DFT results

compound  system  theory  remark  result
EtOH adsorbed on AlN(0001), with three F for every four top Al atoms  coverage 1.00 per nm², intact  r²SCAN+rVV10  the slab has an unscreened polarization field; a bond of the surface opens  shortest bond length between an O atom of the adsorbate and an Al atom of the surface 1.84 angstrom; shortest donor-H-to-acceptor distance in O-H···F hydrogen bonds from the adsorbate 1.66 angstrom; largest Δr(C–O) upon adsorption 0.053 angstrom; largest Δr(O–H) upon adsorption 0.030 angstrom; largest Δr(C–H) upon adsorption -0.014 angstrom
acetylacetone (enol) adsorbed on bare α-Al2O3(1-102)  molecularly adsorbed at 0.82 per nm²  r²SCAN+rVV10  at best metastable, as a reacted form is lower in r2SCAN+rVV10  shortest bond length between an O atom of the adsorbate and an Al atom of the surface 1.90 angstrom; shortest H···acceptor distance in an O-H···O hydrogen bond from the adsorbate 2.23 angstrom; largest Δr(C–O) upon adsorption 0.045 angstrom; largest Δr(O–H) upon adsorption -0.032 angstrom; largest change in d(C–C) from the free to the adsorbed molecule -0.014 angstrom
1,1,1,5,5,5-hexafluoro-4-hydroxypent-3-en-2-one on clean Al(111)  molecularly adsorbed at 0.91 per nm²  rev-vdW-DF2  -  shortest bond length between an O atom of the adsorbate and an Al atom of the surface 1.81 angstrom
Ru(chd)(CO)3 adsorbed on Al-terminated RuAl(100) precovered with 6.2 CH3 per nm²  1.61 nm² cell, chd: 1,3-cyclohexadiene  rev-vdW-DF2  -  closest O(ads)–Al(surf) contact 2.03 angstrom; longest ruthenium-carbon bond length in the adsorbate 2.25 angstrom; maximum C-C bond length within the adsorbate 1.54 angstrom; longest carbon-oxygen bond length in the adsorbate 1.18 angstrom